Simulation summary

When an Al atom (bonded to 4 O at 1.76 to 1.82 Å; 2.7 Å from the defect's centre; 3.1 Å into the amorphous Al2O3 from the interface) at an O vacancy (charge +2; 4.2 Å into the amorphous Al2O3 from the interface) in a stack of amorphous ZrO2 on amorphous Al2O3 is calculated with PBEsol ΔSCF on HSE06 geometries (remark: atoms' shifts narrowly missed their lab check; one small model of the interface; includes a wider rearrangement of the stack; the frozen core made Al's shifts 12% off in test molecules), the Al 2p XPS peak shift toward higher binding energy from the average position inside the amorphous Al2O3 before the defect is introduced is 0.23 eV, the initial-state (IS) core-level shift ΔEIS of Al 2p, with the mean binding energy inside the defect-free amorphous Al2O3 taken as zero is 0.31 eV and the total minus initial-state Al 2p BE shift, both measured from the mean line inside the amorphous Al2O3 with the defect absent is -0.08 eV.